DFT results

Within HSE06 on r2SCAN+rVV10 geometries, an unsupported 4-cation-layer (100) slab cleaved from ferroelectric o-Hf₀.₅Zr₀.₅O₂ (Pca21) (polar axis along c, alternating Hf and Zr planes, 2 H₂O adsorbed per 26 Å² surface cell on each side) (remark: not checked against measurements) is found to have an energy relative to the bulk monoclinic (P21/c) phase and free H2O at 0 K of 67.5 meV per cation.